Calculations on the reaction Ru(acac)3(g) + 3/2 SiH4(g) → Ru(s) + 3/2 SiH3OC(CH3)(CHC(CH3)(O))(g) + 3 C2H4(g) + 3/2 CO2(g) (acac: acetylacetonate) with ωB97M(2) with measured sublimation enthalpies (remark: the same calculation in ωB97M-V missed its lab check) yield a reaction enthalpy at 298 K of 0.37 eV.
With CCSD(T) with measured sublimation enthalpies, we obtain for the reaction MoCl5(g) + 5/2 HCOOH(g) → Mo(s) + 5/2 CO2(g) + 5 HCl(g) a reaction enthalpy at 298 K of -1.34 eV.
Calculations on the reaction 1/2 [RhCl(CO)2]2(g) + 3/2 H2O2(g) → Rh(s) + 2 CO2(g) + HCl(g) + H2O(g) with ωB97M(2) with measured sublimation enthalpies (remark: the same calculation in ωB97M-V missed its lab check) yield a reaction enthalpy at 298 K of -5.21 eV.
With ωB97M-V with measured sublimation enthalpies, we obtain for the reaction Ir(C2H4)2(acac)(g) + 47/4 O2(g) → Ir(s) + 9 CO2(g) + 15/2 H2O(g) (acac: acetylacetonate) (remark: this method missed its lab check) a reaction enthalpy at 298 K of -51.82 eV.